DFT results

Crystal; Space group; Case; Method; Result
NbV3C4; Pm-3m; -; rev-vdW-DF2; density of states at the Fermi energy 0.566 states/eV per atom
CsAuAgCl3; Ama2; +3.6% biaxial strain in the (001) plane; BLYP; harmonic mean of the directional hole effective masses 4.180 m0